When V<sub>P</sub><sup>×</sup> in monoclinic SrLa<sub>2</sub>P (Cm) (36-atom simulation cell) is calculated with r2SCAN, the density of states within about 0.4 eV of the Fermi level is 1.310 states/eV per atom.
When Mn<sub>Ni</sub><sup>×</sup> in Heusler MnNi<sub>2</sub>Sb (Fm-3m) (32-atom simulation cell) is calculated with PBEsol, the density of states within about 0.4 eV of the Fermi level is 0.606 states/eV per atom, the spin polarisation near the Fermi level is -9.06 %, the net spin moment of the cell is 31.94 μB and the largest spin moment on one atom is 3.485 μB.
We ran rSCAN on cubic NbMnIrAl (F-43m) (remark: doubtful: the average over energy may be far from the value at the Fermi level itself, and can even change the other way) and found that its density of states within about 0.4 eV of the Fermi level is 0.160 states/eV per atom.
We ran vdW-DF-cx on Pb<sub>Al</sub> (site 1 of 3) in orthorhombic Ca<sub>2</sub>MgAu<sub>3</sub>Al<sub>4</sub> (C222) (substituted fraction x = 1/12) and found that its density of states within about 0.4 eV of the Fermi level is 0.490 states/eV per atom.
When orthorhombic Ca<sub>3</sub>Nb<sub>3</sub>Ir<sub>6</sub>Al<sub>2</sub>Zn (F222) is calculated with PBEsol, the density of states within about 0.4 eV of the Fermi level is 0.667 states/eV per atom and the energy of mixing from CaNbIr2Al and CaNbIr2Zn in the I-4m2 structure is -5.358 meV/atom.
When rhombohedral Fe<sub>6</sub>ZrGe<sub>4</sub> (R-3m) is calculated with optB86b-vdW (remark: not the ground state), the density of states within about 0.4 eV of the Fermi level is 1.004 states/eV per atom, the spin polarisation near the Fermi level is -25.36 % and the largest spin moment on one atom is 2.162 μB.
When I<sub>Se</sub> (site 3 of 7) in triclinic Nb<sub>2</sub>W<sub>2</sub>Se<sub>7</sub>Te (P1) (substituted fraction x = 1/14) is calculated with HSE03, the density of states within about 0.4 eV of the Fermi level is 0.330 states/eV per atom.
When Ag substituting for Au (next to 1 Au, 4 Bi, 4 Cu and 1 Sn) in Au2Cu2SnBi (I4mm) (1 in 10) is calculated with HSE06, the density of states within about 0.4 eV of the Fermi level is 0.295 states/eV per atom.